{"compound": "monoclinic Pb₄Se₅Sr₂Te", "space_group": "C2/m, No. 12", "method": "DFT-LDA", "remark": "doubtful: it includes the strain energy of another functional's geometry", "energy of mixing from SrPb2Te3 and SrPb2Se3 in the P-3m1 structure [meV/atom]": -2.642}
{"compound": "tetragonal hafnium titanium antimonide HfTiSb", "space_group": "P4/nmm, No. 129", "system": "V_Hf⁰, 24-atom supercell", "method": "BLYP", "density of states within about 0.4 eV of the Fermi level [states/eV per atom]": 0.755}